Simulation summary

| Formula | System | Method | Remark | Result |
|---|---|---|---|---|
| dried a-SiO₂ slab with a free OH coverage of 1.4 nm⁻² and strained Si exposed at the surface | C atom (bonded to H, 2 C and Mg; C-C 1.37 to 1.48 Å, C-Mg 2.34 Å) of intact adsorbed MgCp2, areal coverage of 0.69 per square nanometer | HSE06 ΔSCF on r2SCAN+rVV10 geometries | not checked against measurements; one small patch, and a learned potential made the glass; the surface is metastable, as it has a lower form; partly dissociated, with a bond stretched by over 18%; at best metastable, as a reacted form is lower; less sure, as electrons probably drifted into a level that the hole pulls down | core-level C 1s binding-energy shift (relative to C bonded to H, 2 C and Mg in gaseous MgCp2) 0.89 eV |
| chlorinated α-Al₂O₃(0001) slab with a terminal Cl density of 5.1 nm⁻² and a bridging OH density of 5.1 nm⁻² | C atom (in C9H24HfN3; bonded to 3 H and C; one of 3 alike) of the adsorbed product of the step O-H* + Hf(NEtMe)4 → O-Hf(NEtMe)3* + HNEtMe, areal coverage of 0.73 per square nanometer | r2SCAN ΔSCF on r2SCAN+rVV10 geometries | not checked against measurements; the product may have lower forms | core-level C 1s binding-energy shift (relative to C bonded to 3 H and C in gaseous Hf(NEtMe)4) 1.14 eV; initial-state part of the C 1s shift (relative to C bonded to 3 H and C in gaseous Hf(NEtMe)4) 2.01 eV; final-state (screening) part of the C 1s shift (relative to C bonded to 3 H and C in gaseous Hf(NEtMe)4) -0.87 eV |
| bare monoclinic HfO2(-111) | C atom (bonded to 3 C and Pt) of intact adsorbed Pt(MeCp)Me3, coverage 0.76 per nm² | r2SCAN ΔSCF on r2SCAN+rVV10 geometries | not checked against measurements | core-level C 1s binding-energy shift (relative to C bonded to 3 C and Pt in gaseous Pt(MeCp)Me3) -0.04 eV; initial-state part of the C 1s shift (relative to C bonded to 3 C and Pt in gaseous Pt(MeCp)Me3) 0.83 eV; final-state (screening) part of the C 1s shift (relative to C bonded to 3 C and Pt in gaseous Pt(MeCp)Me3) -0.87 eV |